Calculated properties

crystal & symmetry & method & result \\
\hline
GeI3Br4 & #38 & r2SCAN+rVV10 & mean Bader charge (Ge) 1.52 e; mean Bader charge (I) 0.02 e; mean Bader charge (Br) -0.39 e \\
Tl2MnF5·H2O & #63 & r2SCAN+U+rVV10 & mean Bader charge (Tl) 0.88 e; mean Bader charge (Mn) 2.03 e; mean Bader charge (O) -1.25 e; mean Bader charge (H) 0.64 e; mean Bader charge (F) -0.76 e \\
SBr3Cl & #31 & r2SCAN+rVV10 & mean Bader charge (S) 0.40 e; mean Bader charge (Br) -0.07 e; mean Bader charge (Cl) -0.18 e \\
Y2CoPtAl4 & #38 & r2SCAN & mean Bader charge (Y) 1.64 e; mean Bader charge (Co) -3.32 e; mean Bader charge (Pt) -3.97 e; mean Bader charge (Al) 1.00 e \\
Tl3La2MnS6 & #12 & r2SCAN+rVV10 & mean Bader charge (Tl) 0.58 e; mean Bader charge (La) 1.90 e; mean Bader charge (Mn) 1.34 e; mean Bader charge (S) -1.15 e \\
Na2Pb3HfS6 & #12 & r2SCAN & mean Bader charge (Na) 0.86 e; mean Bader charge (Pb) 1.07 e; mean Bader charge (Hf) 2.26 e; mean Bader charge (S) -1.20 e \\
Ti6NiSb2 & #189 & r2SCAN & mean Bader charge (Ti) 1.02 e; mean Bader charge (Ni) -2.39 e; mean Bader charge (Sb) -1.86 e \\
Mg2In3Bi2 & #12 & r2SCAN+rVV10 & mean Bader charge (Mg) 1.45 e; mean Bader charge (In) -0.26 e; mean Bader charge (Bi) -1.05 e \\
SrCa3Mg8 & #160 & r2SCAN & mean Bader charge (Sr) 1.17 e; mean Bader charge (Ca) 1.25 e; mean Bader charge (Mg) -0.62 e \\
ScTiRhIr & F-43m & r2SCAN & mean Bader charge (Sc) 1.60 e; mean Bader charge (Ti) 1.51 e; mean Bader charge (Rh) -1.20 e; mean Bader charge (Ir) -1.90 e \\
HfPtCuZn & F-43m & r2SCAN & mean Bader charge (Hf) 1.77 e; mean Bader charge (Pt) -1.66 e; mean Bader charge (Cu) -0.37 e; mean Bader charge (Zn) 0.25 e \\
MgNb2Ru3 & #123 & r2SCAN & mean Bader charge (Mg) 1.58 e; mean Bader charge (Nb) 1.25 e; mean Bader charge (Ru) -1.36 e \\
WMoB2 & Pmc21 & r2SCAN & mean Bader charge (W) 0.83 e; mean Bader charge (Mo) 0.76 e; mean Bader charge (B) -0.80 e \\
RaMg2Sb2 & #164 & r2SCAN+rVV10 & mean Bader charge (Ra) 1.35 e; mean Bader charge (Mg) 1.54 e; mean Bader charge (Sb) -2.22 e \\
Y2NbIr4Ga3 & P-4m2 & r2SCAN & mean Bader charge (Y) 1.84 e; mean Bader charge (Nb) 1.28 e; mean Bader charge (Ir) -1.48 e; mean Bader charge (Ga) 0.32 e \\
Ta2VIr & #225 & r2SCAN & mean Bader charge (Ta) 0.91 e; mean Bader charge (V) 0.36 e; mean Bader charge (Ir) -2.19 e \\
KBaAsO4 & #62 & r2SCAN & mean Bader charge (K) 0.87 e; mean Bader charge (Ba) 1.66 e; mean Bader charge (As) 2.75 e; mean Bader charge (O) -1.32 e \\
rhombohedral strontium uranate & - & r2SCAN & mean Bader charge (Sr) 1.64 e; mean Bader charge (U) 2.99 e; mean Bader charge (O) -1.16 e \\
HfFe3Ge2 & P63/mmc & r2SCAN & mean Bader charge (Hf) 1.59 e; mean Bader charge (Fe) 0.04 e; mean Bader charge (Ge) -0.86 e \\
LaCo2Ga & #51 & r2SCAN & mean Bader charge (La) 1.33 e; mean Bader charge (Co) -0.32 e; mean Bader charge (Ga) -0.68 e \\
In8Bi & #139 & r2SCAN & mean Bader charge (In) 0.03 e; mean Bader charge (Bi) -0.27 e \\
K3LuP2 & Ibam & r2SCAN+rVV10 & mean Bader charge (K) 0.75 e; mean Bader charge (Lu) 1.67 e; mean Bader charge (P) -1.96 e \\
Y2ZnGe2 & #12 & r2SCAN & mean Bader charge (Y) 1.53 e; mean Bader charge (Zn) -0.23 e; mean Bader charge (Ge) -1.42 e \\
La5MgSn3 & #193 & r2SCAN & mean Bader charge (La) 1.09 e; mean Bader charge (Mg) 0.03 e; mean Bader charge (Sn) -1.83 e \\